monoclinic HfO$_2$, space group P21/c, with Ce substituted on 6.25% of the cation sublattice, Hf$_{30}$Ce$_2$O$_{64}$ SQS supercell, one configuration, matched to the polar phase's (001) plane at +2% biaxial strain, own lowest-energy orientation
functional: DFT-LDA
remark: not checked against measurements
calculated band gap (counting any defect levels): 2.22 eV

*CH$_2$CHCHCHCHCHCC → *CHCHCHCHCHCHCC + *H over Cu(111)
functional: RPBE//rev-vdW-DF2
activation barrier from the adsorbed reactant: 1.81 eV

dissociation of adsorbed Al(C$_2$H$_5$)$_2$(CH$_3$) into adsorbed Al(C$_2$H$_5$)(CH$_3$) and C$_2$H$_5$ on the Al-terminated Al$_3$Ta(110) surface
functional: optB88-vdW//rev-vdW-DF2
remark: this method puts whole depositions too far uphill
reaction energy (each species adsorbed separately): 0.09 eV

Cl⁻ production by DEA to gas-phase GeClI$_2$ with GeI$_2$ as the neutral fragment
functional: B2GP-PLYP-D3(BJ)//ωB97X-D3(BJ)
remark: not checked against measurements
thermochemical threshold energy at 0 K: -1.32 eV

Al-doped Si$_3$Ge (P-4m2, 1.04% of Si sites substituted, 3.8×10²⁰ cm⁻³), ordered alloy, periodic array of neutral dopants, site beside 2 Si and 2 Ge, at the undoped r2SCAN lattice, site symmetry mm2, no spin-orbit coupling
functional: LAK on r2SCAN geometries
remark: not checked against measurements; another form is close in energy, and other methods may prefer it
Fermi level below the valence band edge: 0.171 eV
Fermi level below the conduction band edge: 1.048 eV

tetragonal P42/nmc ZrO$_2$ with Al and Ta substituting 6.25% and 6.25% of the cations, respectively, fully relaxed, single Zr$_{28}$Al$_2$Ta$_2$O$_{64}$ SQS
functional: GGA-PBEsol
remark: the same calculation in r2SCAN+rVV10 missed its lab check
energy relative to the polar Pca21 phase: 5.2 meV per formula unit

OH-terminated amorphous HfO$_2$ (6.7 OH nm⁻²), reaction OH* + BuPO3H2 → O2P(OH)Bu* + H2O (BuPO3H2 = butylphosphonic acid), in-plane cell area 1.19 nm²
functional: r2SCAN+rVV10
remark: one patch of a glass that a learned potential made
H-O distance at the transition state (a bond that the reaction forms): 0.99 Å
Hf-O distance at the transition state (a bond that the reaction forms): 2.83 Å
O-H distance at the transition state (a bond that the reaction breaks): 1.61 Å
Hf-O distance at the transition state (a bond that the reaction breaks): 2.35 Å
lower bound on the transition state's imaginary frequency: 53 cm-1

ZB gallium(III) arsenide, Mo incorporated on the Ga sublattice ($\mathrm{Mo_{Ga}}$)
functional: HSE
highest stable charge: 1 e
lowest stable charge: -1 e

wurtzite Al$_{0.67}$Sc$_{0.33}$N(0001) capacitor with short-circuited Al(111) electrodes, 8 cation planes thick, ordered alloy with zigzag chains of the rarer cation, fcc Al strained to fit the film, abrupt single-domain model, with 2/3 N added for each outermost cation at its top interface, polarized away from the top interface
functional: HSE06 band edges on the r2SCAN+rVV10 line-up
remark: this method missed its lab check; an electrode reconstructed
electron barrier (interface that the polarization points away from): 1.30 eV
electron barrier (interface that the polarization points toward): 1.39 eV
hole barrier (interface that the polarization points away from): 2.90 eV
hole barrier (interface that the polarization points toward): 2.81 eV

Ge(001)-(2×1), bare except at the reaction site, reaction SiH2* → Si* + H2(g) (elimination from an adsorbed fragment; the group's H leaves with one of its own H atoms) bridging neighbouring atoms of two dimers in one row (Ge and Ge), in-plane supercell area 2.56 nm²
functional: r2SCAN+rVV10
remark: not checked against measurements
activation barrier: 1.92 eV
reverse barrier (from the adsorbed products): 0.82 eV

vanadium on B's site in free-standing monolayer h-BN
functional: r2SCAN+rVV10
remark: such values missed their lab check
transition level above valence band (+1/0): 0.73 eV
transition level relative to the vacuum level (+1/0): -5.31 eV
transition level above valence band (0/-1): 3.74 eV
transition level relative to the vacuum level (0/-1): -2.30 eV

w-aluminum nitride, Cd incorporated on the Al sublattice ($\mathrm{Cd_{Al}}$), q = -1, n$_{def}$ = 1 × 10²⁰ cm⁻³, no scattering by free carriers
functional: PBEsol (partly with r2SCAN force constants) + T-matrix and Boltzmann transport
remark: the same calculation in r2SCAN missed its lab check on dopants that give free carriers; the defect's scattering is probably a little low; from a small supercell, whose images affect the defect strongly
mean phonon-defect scattering rate from the force-constant change alone (2 THz): 0.22 ns⁻¹
mean phonon-defect scattering rate from the force-constant change alone (3 THz): 1.4 ns⁻¹
mean phonon-defect scattering rate from the force-constant change alone (4 THz): 7.1 ns⁻¹
mean phonon-defect scattering rate from the force-constant change alone (6 THz): 160 ns⁻¹
mean phonon-defect scattering rate from the force-constant change alone (8 THz): 83 ns⁻¹
mean phonon-defect scattering rate from the force-constant change alone (12 THz): 58 ns⁻¹

the gas-phase dissociative ionization e⁻ + PCl2(SMe) → PCl2 + SMe⁺ + 2 e⁻
functional: PBE0-D3(BJ)//ωB97X-D3(BJ)
remark: not checked against measurements
thermochemical threshold energy at 0 K: 11.73 eV

gas-phase reaction ZnH(tBu) → ZnH + tBu
functional: PBE0-D3(BJ)
remark: the same calculation in ωB97M-V missed its lab check
bond dissociation enthalpy at 298 K: 229.7 kJ/mol
reaction entropy at 298 K and 1 bar: 174 J/(mol K)

FSG (SiOF) with 7 at.% F (modeled as Si$_{36}$F$_8$O$_{68}$), reaction Si-O + HF → Si-F + H-O of one molecule with one Si-O bond, at a typical Si–O–Si linkage of 150°, breaking bond 1.62 Å, target Si bonded to 4 O, leaving O to 2 Si
functional: PBE0-D3(BJ) on r2SCAN+rVV10 geometries
remark: not checked against measurements; the glass is a bond-switching model
energy of the molecule beside the bond before it reacts (relative to the free gas and the empty glass): -0.20 eV

C on Se's site in free-standing monolayer GeSe (puckered)
functional: HSE
remark: such sites, shapes and spins missed their lab check
net spin moment (charge +2): 0.0 μB
distance from the C atom to its nearest neighbour, Ge (charge +2): 1.80 Å
Bader charge of the C atom (charge +2): -1.38 e
net spin moment (charge +1): 1 μB
distance from the C atom to its nearest neighbour, Ge (charge +1): 1.80 Å
Bader charge of the C atom (charge +1): -1.37 e

amorphous In-Ga oxide (In:Ga = 1:1), O atom (bonded to 2 In and 2 Ga; 2.91 Å from the defect) at interstitial H (charge -1; as a hydroxyl; nearest metals Ga at 2.4 Å, Ga at 2.4 Å, Ga at 2.6 Å, In at 2.9 Å and In at 3.1 Å)
functional: r²SCAN
remark: such values missed their lab check; a learned potential made the glass; it may ionize in a larger cell; metals trap two of the electrons, and in HSE06 such forms are almost never as stable as charge +1; includes a lasting rearrangement of the glass
quadrupole coupling C_Q of ¹⁷O: 2.85 MHz
field-gradient asymmetry η: 0.17

aqueous [CrO$_2$F$_3$(OH)]²⁻ ion, singlet state, distorted octahedral geometry
functional: B3LYP-D4/C-PCM with no outer waters
O-H bond length of the most positive H: 0.973 Å
zero-point energy: 66.2 kJ/mol
coordination number of Cr: 6

gas-phase dissociation Mo(allyl)2⁻ → Mo(allyl) + allyl⁻
functional: ωB97M-V//ωB97X-D3(BJ)
remark: not checked against measurements; a ground state's spin is unsure
dissociation energy at 0 K: 3.51 eV

InGaZnO$_4$ quenched into the amorphous state at 270 K ps⁻¹, O atom (bonded to 1 In and 3 Zn; 3.61 Å from the defect) at interstitial H (charge -1; as a hydroxyl; nearest metals In at 2.5 Å, In at 2.5 Å, In at 2.8 Å, Zn at 2.8 Å and In at 3.0 Å)
functional: LAK on r2SCAN geometries
remark: such values missed their lab check; a learned potential made the glass; metals trap two of the electrons, and in HSE06 such forms are almost never as stable as charge +1
quadrupole coupling C_Q of ¹⁷O: 1.36 MHz

a free-standing (10-10) film of 6 cation layers cut from wurtzite (P63mc) ZnO, 2×1 cell, with 5 H2O taken up on each face per 34 Å² cell
functional: one-shot HSE06 on r2SCAN+rVV10 orbitals and geometries
remark: not checked against measurements; some molecules are loosely bound and turn easily; sensitive to the arrangement of H; the k-mesh can miss a band edge
electron affinity (from the bulk band edge, mean of both faces): 4.80 eV

heavily yttrium-doped ZnO (P63mc, 6.25% of the zinc replaced, 2.6×10²¹ dopant atoms/cm³), periodic dopants in charge state q = 0, undoped lattice parameters from r2SCAN, w/o SOC
functional: LAK on r2SCAN geometries
remark: the same calculation in HSE06 missed its lab check
calculated change in the band gap on doping (between the host-like band edges): 0.027 eV

*AlH$_3$ → *AlH$_2$ + *H over Ni(111)
functional: RPBE//rev-vdW-DF2
remark: a reactant or product has no intact minimum; further bonds break past the saddle
activation barrier from the adsorbed reactant: 0.04 eV
energy of the transition state relative to the gas-phase reactant: -1.65 eV

h-BN-like Al$_{0.67}$Sc$_{0.33}$N with 16.7% Ga substitution on the cation sublattice, layers constrained to be planar, epitaxially strained to the (0001) plane of the wurtzite phase at +2% biaxial strain, single Al$_{24}$Sc$_{16}$Ga$_8$N$_{48}$ SQS
functional: DFT-LDA
remark: not checked against measurements
energy relative to the wurtzite film: 114.8 meV per formula unit